r2SCAN+rVV10 with HSE06 band edges gives MgS(100) on top of Si(110), fit 2 a VBO (MgS − Si) of -2.54 eV and a CBO (MgS − Si) of 0.183 eV.
r2SCAN+rVV10 with HSE06 band edges gives Fm-3m VH2(110) on F-43m YPtSb(110) (remark: this method failed a lab check: a barrier's change between two metals on one substrate) an n-type Schottky barrier height of 0.727 eV and a p-type Schottky barrier height of -0.0842 eV.
r2SCAN+rVV10 predicts that TiRu(110) on a Mo(110) substrate has an ideal work of separation (W_sep) of 6.07 J m-2, a shortest nearest-neighbor distance across the interface of 2.69 angstrom and a Φ(TiRu) − Φ(Mo) of -0.151 eV.
r2SCAN meta-GGA gives Sc2BaTe4 (Pnma, no. 62) a calculated density of 5.40 g/cm^3, an E_compound − E_competing phases of -23 meV/atom and a cohesive energy of 4.40 eV per atom.
r2SCAN+rVV10 predicts that SnS2(0001) on a Sb2Te3(0001) substrate has an ideal work of separation (W_sep) of 0.231 J m-2, a shortest nearest-neighbor distance across the interface of 3.58 angstrom and an interfacial dipole of 0.469 eV.
r2SCAN+rVV10 with HSE06 band edges gives SiB3(010) on top of CuGaTe2(110) a VBO (SiB3 − CuGaTe2) of -0.572 eV and a CBO (SiB3 − CuGaTe2) of 0.418 eV.
r2SCAN+rVV10 predicts that YH2(111) on an Al4C3(0001) substrate (remark: this method failed a lab check: work of separation) has an ideal work of separation (W_sep) of 0.797 J m-2.
r2SCAN+rVV10 with HSE06 band edges gives KLaO2(0001) with an AuSn(0001) overlayer (remark: this method failed a lab check: a barrier's change between two metals on one substrate) an n-type Schottky barrier height of 3.49 eV and a p-type Schottky barrier height of 1.64 eV.
r2SCAN+rVV10 gives Pt(110) on a Nb3Se4(10-10) substrate an ideal work of separation (W_sep) of 2.38 J m-2, a shortest nearest-neighbor distance across the interface of 2.42 angstrom and a Φ(Pt) − Φ(Nb3Se4) of 1.83 eV.
r2SCAN meta-GGA gives the (110) Cd4OS3 surface (Pmn21, no. 31) a VBM depth below vacuum of 6.54 eV.
r2SCAN+rVV10 gives AlP(110) on a LiF(100) substrate an ideal work of separation (W_sep) of 0.442 J m-2, a shortest nearest-neighbor distance across the interface of 1.82 angstrom and an interfacial dipole of 2.88 eV.
r2SCAN+rVV10 with HSE06 band edges gives Cu2CdSiTe4(001) on top of BaO(100) a VBO (Cu2CdSiTe4 − BaO) of 1.38 eV and a CBO (Cu2CdSiTe4 − BaO) of -0.710 eV.
r2SCAN+rVV10 predicts that SnZr2C MAX phase has a volume of 17.9 Å^3/atom.
HSE06 with spin–orbit coupling predicts that Ge0.9375Sn0.0625/In0.125Ga0.875As on GaAs(110) has a VBO (Ge0.9375Sn0.0625 − In0.125Ga0.875As) of 0.638 eV, a computed band gap E_g of Ge0.9375Sn0.0625 of 0.483 eV and a computed band gap E_g of In0.125Ga0.875As of 1.11 eV.
r2SCAN+rVV10 predicts that the Ta-terminated tungsten carbide-structured TaN(0001)/TiN(001) interface has a separation work of 3.16 J m-2, a metal–substrate work of adhesion W_a (not exceeding 2σ_metal) of 3.16 J m-2, a θ_c of 39.2 deg and an interface spacing of 2.15 angstrom.
dielectric-dependent PBE0 predicts that the AlBO3/GaN heterojunction (remark: a learned potential made the glass) has a computed insulator band gap of 8.48 eV.